First-principles data

We ran PET-MAD-S 1.6 (machine-learned potential) on Au2CuSn3 in C2/m (under biaxial strain of -1.2% in the (100) plane) and found that its E_strain is 2.311 meV per atom and its mean in-plane stress (negative in compression) is -1.436 GPa.

As measured, InBO3 (R-3c) has a band gap of 5.3 eV (calcite type, powder). When calcite-type indium(III) borate is calculated with HSE06@PBE, the calculated E_gap is 4.70 eV.

When Pb3C2Ge in P3m1 (-0.75% biaxial strain in the (0001) plane) is calculated with PBE, the lattice strain perpendicular to the (0001) planes is 0.666 %.

We ran PBE+D3(BJ) on 1T-TaS2 in P-3m1 (-1% uniaxial strain along [1-100]) and found that its average transverse strain is 0.172 %.

We ran LDA on GaAl2As2Bi in P3m1 and found that its density of states within about 0.2 eV of the Fermi energy is 0.038 states/eV per atom, its GH is 34.66 GPa, its VRH-averaged elastic modulus E is 87.53 GPa, its C11 is 112.6 GPa, its C12 is 39.15 GPa and its C13 is 30.97 GPa.

We ran PBE on NbMoN2 in P3m1 and found that its density of states within about 0.2 eV of the Fermi energy is 0.336 states/eV per atom.

When HfVCl8 in P2 is calculated with LDA, the highest spin magnetic moment among all atomic sites is 0.981 μB.

We ran rev-vdW-DF2 on HfVS4 in P-3m1 (-3.6% biaxial strain in the (0001) plane, other dimensions held) and found that its mean nearest-neighbour distance is 2.432 angstrom, its shortest S–X distance (X in the first shell) is 2.377 angstrom and its longest center-to-vertex distance in the S coordination polyhedron is 2.487 angstrom.

We ran Stillinger-Weber (force field) on CdZnS2 in P3m1 and found that its minimum optical phonon frequency ω_min at the Γ point (imaginary modes negative) is 98.28 cm⁻¹.

When Al4P2AsSb in Pmm2 ([001] axis strained uniaxially by -1.5%) is calculated with PBEsol, the cell parameter a is 4.046 angstrom, the b-axis lattice constant is 8.102 angstrom, the cell length c is 5.597 angstrom, the volumetric mass density is 3.318 g/cm^3, the mean nearest-neighbour distance is 2.431 angstrom and the shortest Al–X distance (X in the first shell) is 2.401 angstrom.

When KLaSn2O6 in P4/mmm is calculated with PBE0@PBE, the calculated E_gap is 3.84 eV.

When LaYRu4As4 in C2/m is calculated with MACE-MPA-0 (machine-learned potential), the GH is 55.64 GPa, the VRH-averaged elastic modulus E is 145.3 GPa, the isotropic Poisson ratio (VRH) is 0.306, the longitudinal wave velocity of the polycrystalline aggregate is 4.858 km/s, the speed of sound (shear waves, polycrystal) is 2.568 km/s and the Debye characteristic temperature from elastic data is 324.1 K.

When Hf3ZrO8 in P-4m2 is calculated with RPBE, the volume per atom is 11.7 Å^3/atom.

When MgCu3O4 in P-43m (at p = 4 GPa) is calculated with PBEsol, the density of states within about 0.2 eV of the Fermi energy is 1.103 states/eV per atom and the highest spin magnetic moment among all atomic sites is 0.000 μB.

We ran PBE on HgZnS2 in P2 and found that its electron band mass is 0.13 m0.

We ran PBE on BaSrHf2O6 in P4/mmm and found that its enthalpy of formation is -3.53 eV/atom.